compound & symmetry & system & theory & remark & Voronoi atomic spin population ρ [electrons] \\
\hline
monoclinic HfO2 & P21/c & S on O's site next to Si on Hf's site, charge -1, spin 1/2, on the O site with 4 Hf at a mean 2.20 Å, about C1 symmetry, nucleus: Hf with 6 O at 2.03 to 2.21 Å and 1 S at 2.50 Å, 4.33 Å from the atom with the most spin & PBEsol on HSE06 geometries & this charge is never the stable one & 0.059 \\
4H-silicon carbide & - & Ga on the Si site next to Cl on the C site, 4H polytype, charge +1, spin 1/2, on the hexagonal site of C and the hexagonal site of Si, about Cs symmetry, nucleus: Si with 4 C at 1.87 to 1.90 Å, 3.15 Å from the atom with the most spin, mean of 2 alike & PBEsol on HSE06 geometries & - & 0.015 \\